When the P–vacancy complex (PSi–VSi) in 3C-SiC (F-43m) (3C polytype, charge -1, spin 1, about Cs symmetry, nucleus: Si with 4 C at 1.83 to 1.91 Å, 1.83 Å from the atom with the most spin, mean of 2 alike) is calculated with PBEsol on HSE06 geometries (remark: the isotropic part lacks core polarization), the Si-29 contact hyperfine constant is 8.55 MHz and the anisotropic part b of the silicon-29 hyperfine interaction (where A∥ = a + 2b) is -0.37 MHz. When the Zr–H complex (Zr_Al–H_i) in alpha-Al2O3 (charge -1, spin 1/2, about C1 symmetry, nucleus: O with 3 Al at 1.82 to 1.92 Å and 1 Zr at 2.07 Å, 2.07 Å from the atom with the most spin) is calculated with DFT-HSE06, the a_iso(¹⁷O) is 0.73 MHz, the ¹⁷O dipolar hyperfine coupling T (A∥ = a_iso + 2T) is -4.69 MHz, the ¹⁷O nuclear quadrupole coupling e²Qq/h is 2.69 MHz, the asymmetry parameter of the electric-field-gradient (EFG) tensor is 0.68, the Voronoi spin population of the atom is 0.044 electrons and the net p-electron spin within the atom's projector augmented-wave sphere is 0.011 electrons. We ran HSE06 on r2SCAN geometries on tetragonal MgF2 (P4_2/mnm) (rutile-type, (010)[001] shear, all other stress components relaxed) (remark: on a coarse k-mesh that may miss the band edges) and found that its energy gap E_g at the strain of maximum r2SCAN stress is 8.47 eV. When Nb diffusing by the vacancy mechanism in tetragonal Ti2CN (I4_1/amd) (alloy with ordered site occupancy, diffusing atom at a Ti lattice site, forming a pair with a missing Ti atom) is calculated with optB86b-vdW on r2SCAN geometries (remark: not checked against measurements), the solute–vacancy binding energy (positive = attractive) is 0.21 eV. When the aqueous conversion of [Fe(C5H11NO2S)(OH)(H2O)4]²⁺ (octahedral, sextet, ligand bound by 1 carboxyl O, protonated at amine N) to [Fe(C5H10NO2S)(H2O)4]²⁺ (pentagonal bipyramidal, sextet, ligand bound by 1 amine N, 1 carboxyl O and 1 thioether S) (balanced by liquid water; ligand, in any protonation state: L-methioninate) is calculated with LC-ωPBE-D3(BJ)/SMD//B3LYP-D4 with no outer waters (remark: not checked against measurements), the ΔG⦵ at 25 °C is 14.9 kJ/mol. When interstitial H in Cu2O (Pn-3m) (net spin 1 μB at charge 0 and 0 μB at charge -1, in a metastable form at charge -1) is calculated with HISS (remark: such values missed their lab check), the Franck–Condon energy E_FC in final charge state 0, from the ground-state geometry of initial charge state -1 is 0.22 eV, the S_HR in charge state 0, from the geometry of charge state -1 is 9.8, the effective harmonic phonon energy of the q = 0 potential energy curve in the 0/-1 configuration coordinate diagram is 20 meV, the Franck–Condon energy E_FC in final charge state -1, from the ground-state geometry of initial charge state 0 is 0.20 eV, the S_HR in charge state -1, from the geometry of charge state 0 is 9.7 and the effective harmonic phonon energy of the q = -1 potential energy curve in the 0/-1 configuration coordinate diagram is 18 meV. We ran RPBE//rev-vdW-DF2 on the reaction Si3H8* + Cl* → SiH3SiH2SiH2* + HCl* on Ru/Si-terminated CsCl-type RuSi(110) precovered with 7.2 Cl per nm² (supercell area of 0.97 nm²) (remark: the barrier may be too high, as the path starts above the reactants' lowest state; the layer rearranges into a higher form than its reference, and a lower one may exist; the barrier may be too low, as DFT didn't follow the whole path; the clean surface was searched harder than the layer; it binds differently on the clean surface) and found that its ΔΔE_TS (covered − clean, each vs. gas phase) is 3.53 eV. When a single Ni-for-Ti substitution 0.8 Å under the mixed Si–Ti termination of TiSi(210) (b shortest, a longest axis (b < c < a)) is calculated with rev-vdW-DF2, the perpendicular height of nickel measured from the outermost atoms of the clean surface is -1.06 angstrom, the Ni displacement from the ideal lattice site is 0.23 angstrom, the distance between Ni and the closest Si atom is 2.29 angstrom, the Bader effective charge of Ni is -0.24 e and the largest atomic displacement in the host lattice is 0.13 angstrom. When the reactant complex of the gas-phase abstraction Rh(EtCp)(cod) + H → Rh(cyclo[CH2CH2CHCHCH2CHCHCH])(EtCp) + H2 (doublet; cod: 1,5-cyclooctadiene) is calculated with PBE0-D3(BJ)//ωB97X-D3(BJ) (remark: not checked against measurements), the enthalpy relative to the separated reactants at 298 K is -1.0 kJ/mol. When the reaction SiH2Cl2* → SiH2Cl* + Cl* on Si-terminated PtSi(011) (axes b < a < c) precovered with 15.8 Si per nm² (supercell area of 1.58 nm²) is calculated with harmonic transition-state theory on rev-vdW-DF2 (remark: this method missed its lab check on clean surfaces' barriers; the surface itself rearranges; the layer rearranges into a lower form than its reference; the search may have missed a lower arrangement of the layer), the log10 k_b (s⁻¹ per site, unit coverages) at 300 °C is -3.3. When interstitial Os diffusion in tetragonal IrO2 (P4_2/mnm) is calculated with optB86b-vdW on r2SCAN geometries (remark: not checked against measurements; a structure wasn't relaxed in its final electronic state), the energy barrier for migration parallel to [001] is 0.50 eV, the barrier to long-range 3D migration is 1.62 eV, the dissolution energy of Os at the rate-limiting saddle point (reference: bulk osmium) is 6.09 eV, the energy cost of the true interstitial over the most stable form, where it replaces a host atom on its site is 0.46 eV and the direct interstitial hopping barrier (no intermediate substitutional configuration) is 0.05 eV. We ran DFT-HSE06 on the La–H complex (La_Hf–H_i) in ordered Hf0.5Zr0.5O2 (Pc) (polar orthorhombic phase, alternating Hf/Zr (001) layers, charge state -1, S = 1/2, approximately C1 symmetry) (remark: this charge is never the stable one) and found that its combined contribution of all hydrogen atoms to the net spin magnetisation is 0.24 electrons, its combined contribution of all hafnium atoms to the net spin magnetisation is 0.06 electrons, its combined contribution of all lanthanum atoms to the net spin magnetisation is 0.04 electrons, its combined contribution of all oxygen atoms to the net spin magnetisation is 0.27 electrons and its combined contribution of all zirconium atoms to the net spin magnetisation is 0.39 electrons.